Simulation summary

rMS-RPBEl predicts that neutral V<sub>Hf</sub> (8-fold site) in trigonal hafnium silicide Hf<sub>5</sub>Si<sub>4</sub> (space group P-31m, #162) (54-atom host supercell, Si-rich regime) (remark: doubtful: it includes the strain energy of another functional's geometry) has a defect formation energy of 1.7 eV.

MACE-MPA-0 (machine-learned potential) gives NiAgCu4 (space group P-3m1) an energy of formation of 0.1 eV per atom.

GGA-PBEsol predicts that hexagonal intermetallic Ru<sub>2</sub>IrCo (space group P-6m2, #187) has a net moment of 0.2 μB per atom.

BEEF-vdW gives monoclinic Ge<sub>5</sub>Si<sub>4</sub>C (space group Cm, #8) a density of states within about 0.4 eV of the Fermi level of 0.069 states/eV per atom.

r2SCAN meta-GGA gives the (0001) surface of HoOF (space group R-3m) (6.3 Å film) a largest spin moment on one atom of 3.937 μB.

HISS predicts that the (11-20) surface of Ba2BiI (space group R-3m) (12.6 Å film) has an ionization potential of 3.6 eV.

GGA-PBEsol gives neutral V<sub>Ru</sub> in tetragonal intermetallic Zr<sub>4</sub>RuPd (space group P4/mmm, #123) (24 atoms per supercell) a density of states within about 0.4 eV of the Fermi level of 0.804 states/eV per atom.

GGA-PBEsol predicts that BaPt3As (space group Cmcm) has an elastic Debye temperature of 210.5 K.

HSE06 hybrid DFT gives monoclinic Zr<sub>4</sub>AsS<sub>5</sub> (space group C2/m, #12) a density of states within about 0.4 eV of the Fermi level of 0.344 states/eV per atom.

r2SCAN meta-GGA gives Tl substituting for In in InSnVBr6 (space group P312) (1 in 6) a net spin moment of the cell of 12 μB and a largest spin moment on one atom of 2.301 μB.

r2SCAN meta-GGA predicts that Si4Ge3Sn (space group Cm) has a lattice constant a of 6.923 Å, a lattice constant b of 3.998 Å, a lattice constant c of 13.32 Å, a density of 4.106 g/cm³, a mean distance to the nearest neighbour of 2.407 Å and a mean distance from Ge to its nearest neighbour of 2.408 Å.

HSE06 hybrid DFT predicts that neutral V<sub>Zn</sub> in orthorhombic intermetallic Pt<sub>2</sub>Cu<sub>5</sub>Zn (space group Pbam, #55) (supercell size: 32 atoms, reference: pure elements) (remark: doubtful: it includes the strain energy of another functional's geometry) has a defect formation energy of 2.2 eV.